At the LAK on r2SCAN geometries level, an O atom (bonded to 4 In at 2.11 to 2.39 Å) in amorphous InGaZnO4 (cooled at 270 K/ps) (defect-free, quenched sample 3) (remark: such values missed their lab check; a learned potential made the glass; the sign means little, as η is near 1) shows an oxygen-17 quadrupolar coupling C_Q of 2.34 MHz.